DFT results

r2SCAN+rVV10 gives a 2D form of ordered CrTeBr$_{0.5}$I$_{0.5}$ [Pmm2] (2 layers) a density of states within about 0.2 eV of the Fermi level of 0.203 states/eV per atom, a spin polarisation near the Fermi level of 68.55 % and a largest spin moment on one atom of 3.337 μB.
HISS predicts that a (001)-oriented surface of Ca-Ni compound Ca$_2$Ni [Cmcm] (6.0 Å film) has a density of states within about 0.2 eV of the Fermi level of 0.476 states/eV per atom.
HSE06 gives Y$_4$C$_2$Te [R$\bar{3}$m] a density of states within about 0.2 eV of the Fermi level of 0.384 states/eV per atom.
HSEsol predicts that the (110) surface of Fe5Co3PtNi [P4mm] (7.7 Å film) has a density of states within about 0.2 eV of the Fermi level of 0.147 states/eV per atom, a spin polarisation near the Fermi level of 17.49 % and a largest spin moment on one atom of 3.505 μB.